{"compound": "InGaAs2", "system": "recoiling Ga atom, CuAu-ordered zinc blende structure, bonded to 4 As, 144-atom cell at 0 K, kicked along [-0.61 -1 0.69], 12° from pointing at a bonded neighbour, on a line that passes 0.5 Å from the As atom 2.4 Å ahead, one trajectory after a recoil of 15.7 eV", "method": "r2SCAN molecular dynamics", "recoil atom displacement after 58.98 fs [Å]": 1.34, "recoil atom displacement after 87.72 fs [Å]": 1.51, "recoil atom displacement after 132.87 fs [Å]": 1.66, "recoil atom displacement after 192.89 fs [Å]": 1.56, "recoil atom displacement after 290.39 fs [Å]": 0.99, "recoil atom displacement after 440.39 fs [Å]": 0.61}